Calculated properties

orthorhombic MoWO6 in Pmn2_1 was studied in HSE06@PBE, where its calculated band gap equals 2.84 eV. Within MACE-MPA-0 (machine-learned potential), neutral Va_Sn in orthorhombic SnLaLiP2 in Pmmm (30-site supercell, all Δμ = 0 relative to the elemental phases) is found to have a defect formation enthalpy ΔH_f of -0.39 eV. Within DFT (PBE), a (11-20) slab of trigonal ZnMgSSe in P3m1 (slab thickness = 6.1 Å) is found to have a conduction band minimum below the vacuum level of 3.36 eV. Ta_Zr in orthorhombic TiZrSi4 in F222 (sublattice concentration 1/6) was studied in r2SCAN meta-GGA, where its ΔE_sub equals -0.02 eV. Within SCAN, the (010) surface of NaAlO2 in Pna21 (7.1 Å film) is found to have an ionisation energy of 5.99 eV. Within PBE+D3(BJ), monoclinic GaIn3Te2Se2 in Cm is found to have a formation energy from the elements of -0.37 eV atom⁻¹. Within r2SCAN meta-GGA, a (11-20) slab of trigonal GaInP2 in P3m1 (slab thickness = 8.0 Å) is found to have a conduction band minimum below the vacuum level of 3.68 eV. Within vdW-DF, Sr2AgO4 in I4/mmm is found to have an atomic volume of 15.9 Å³ per atom. Within DFT (PBE), rhombohedral In2CS in R3m is found to have a calculated HOMO-LUMO gap of 0.000 eV. Within DFT (PBE), neutral Ge_Mg (site 2 of 2) in monoclinic Mg2GeSiN4 in Pc (32-site supercell, all Δμ = 0 relative to the elemental phases) is found to have a defect formation enthalpy ΔH_f of 4.06 eV. A neutral S vacancy in a sheet of TaS2 (36-atom cell, Ta-rich) was studied in WC (remark: doubtful: it includes the strain energy of another functional's geometry), where its defect formation enthalpy ΔH_f equals 0.50 eV. An isolated sheet of orthorhombic antimony(III) telluride (Sb2Te3) in Pnma (2-layer stack) was studied in MACE-MPA-0+D3(BJ) (machine-learned potential), where its cleavage energy E_cl equals 0.54 J m-2. The (11-20) surface of LiCuS in P63/mmc (7.8 Å film) was studied in DFT (PBE), where its specific surface energy equals 0.36 J m-2. Within r2SCAN meta-GGA, a (001) slab of rock salt yttrium mononitride (slab thickness = 22.1 Å) is found to have a specific surface energy of 1.14 J m-2. Within SevenNet-0 (machine-learned potential), Hf2Ti2NbC5 in Imm2 is found to have a formation energy from the elements of -0.86 eV atom⁻¹. Within PET-OMat-S (machine-learned potential), Te_Se in cadmoselite (cadmium selenide) (sublattice concentration 1/18) is found to have a ΔE_sub of 0.41 eV. Within revPBE+D3(BJ), CdZnSnO4 in Pmma is found to have a calculated largest E_g near the Fermi energy of 0.434 eV and a calculated HOMO-LUMO gap of 0.434 eV. Within SevenNet-0 (machine-learned potential), Fe2PtPd in Pmmm is found to have a G_VRH of 60.85 GPa and a Young's modulus (Voigt–Reuss–Hill average) of 158.2 GPa. Within AM05, rhombohedral Al2PAs in R3m is found to have an effective mass of electrons of 0.32 m_e. Within DFT (PBE), a (11-20) slab of rhombohedral Zn4MnSe5 in R3m (slab thickness = 6.1 Å) is found to have a maximum local spin moment of 4.182 μ_B. A (010) slab of orthorhombic TiHfS4 in Cmmm (slab thickness = 16.8 Å) was studied in r2SCAN meta-GGA, where its ionisation energy equals 6.45 eV. A (11-20) slab of hexagonal manganese(II) telluride (MnTe) in P6_3/mmc (slab thickness = 8.4 Å) was studied in DFT (PBE) (remark: not the ground state), where its WF equals 4.60 eV. As measured, MnTe (P63/mmc) has a work function of 5.14 eV (film, UPS). The (11-20) surface of CdPb in R-3m (11.8 Å film) was studied in DFT (PBEsol), where its WF equals 3.84 eV. A (10-10)-oriented slab of molybdenum phosphide (MoP) (thickness of about 8 Å, with substitution of the outermost P by C) was studied in DFT (PBEsol), where its N(E) within ~0.2 eV of E_F equals 0.625 states/eV per atom.